{"formula": "Ba2Ce2O5", "sg": "C2/m", "xc": "r²SCAN+U", "number of electrons in occupied 5p states per Ba atom": 5.8, "mean energy of the filled barium 5p states measured from the valence band edge [eV]": -13.63, "number of electrons in occupied 5d states per Ce atom": 1.2, "mean energy of the filled cerium 5d states measured from the valence band edge [eV]": -4.45, "number of electrons in occupied 4f states per Ce atom": 1.2, "mean energy of the filled cerium 4f states measured from the valence band edge [eV]": -0.43}
{"formula": "Ba2MgIn2Bi4", "sg": "C2/m", "xc": "r²SCAN+rVV10", "number of electrons in occupied 5p states per Ba atom": 6.0, "occupied Ba 5p band center relative to the Fermi level [eV]": -14.51, "number of electrons in occupied 5s states per In atom": 1.4, "occupied In 5s band center relative to the Fermi level [eV]": -5.61, "number of electrons in occupied 5p states per In atom": 2.0, "number of electrons in occupied 6s states per Bi atom": 1.8}
{"formula": "GaGeLa2", "sg": "Amm2", "xc": "r2SCAN", "number of electrons in occupied 5d states per La atom": 2.1, "occupied La 5d band center relative to the Fermi level [eV]": -1.62, "number of electrons in occupied 4f states per La atom": 0.1, "occupied La 4f band center relative to the Fermi level [eV]": -1.29, "number of electrons in occupied 4s states per Ga atom": 1.1, "occupied Ga 4s band center relative to the Fermi level [eV]": -5.91}
{"formula": "AuCLa3", "sg": "P2_1/m", "xc": "r2SCAN", "number of electrons in occupied 5d states per La atom": 2.1, "number of electrons in occupied 4f states per La atom": 0.2, "occupied La 4f band center relative to the Fermi level [eV]": -1.72, "number of electrons in occupied 5d states per Au atom": 9.6, "occupied Au 5d band center relative to the Fermi level [eV]": -4.87, "number of electrons in occupied 2p states per C atom": 3.1}